DFT results

The Al–Ge complex (Al_Zr–Ge_Zr) in monoclinic zirconia (q = -3) was studied in r2SCAN (remark: such values missed their lab check), where its ΔEB(O 1s) w.r.t. perfect bulk (initial-state approx., 1 atom, 0.8 Å from defect center) equals -0.74 eV, its ΔEB(O 1s) w.r.t. perfect bulk (initial-state approx., 1 atom, 2.1 Å from defect center) equals -0.62 eV, its ΔEB(O 1s) w.r.t. perfect bulk (initial-state approx., 1 atom, 2.4 Å from defect center) equals -0.70 eV, its ΔEB(O 1s) w.r.t. perfect bulk (initial-state approx., 1 atom, 2.8 Å from defect center) equals -0.93 eV, its oxygen 1s initial-state core-level shift (CLS) in binding energy with respect to the pristine crystal, for the one atom with the lower value among 2 inequivalent types 3.0 Å from the center of the defect equals -0.72 eV and its O 1s BE(defective) − BE(pristine), initial state only, single atom, higher-valued of 2 kinds of site at 3.0 Å from the defect centre equals -0.49 eV.
Within r2SCAN, the Y–vacancy complex (Y_Al–v_O) in α-alumina (space group R-3c, rhombohedral) (q = +2) (remark: such values missed their lab check) is found to have a ΔEB(O 1s) w.r.t. perfect bulk (initial-state approx., 1 atom, 1.6 Å from defect center) of 0.78 eV, a ΔEB(O 1s) w.r.t. perfect bulk (initial-state approx., 1 atom, 2.0 Å from defect center) of 1.04 eV, a ΔEB(O 1s) w.r.t. perfect bulk (initial-state approx., 1 atom, 2.2 Å from defect center) of 0.35 eV, a ΔEB(O 1s) w.r.t. perfect bulk (initial-state approx., 1 atom, 2.5 Å from defect center) of 0.55 eV, a ΔEB(O 1s) w.r.t. perfect bulk (initial-state approx., 1 atom, 2.6 Å from defect center) of -0.10 eV and a ΔEB(O 1s) w.r.t. perfect bulk (initial-state approx., 1 atom, 2.8 Å from defect center) of 0.82 eV.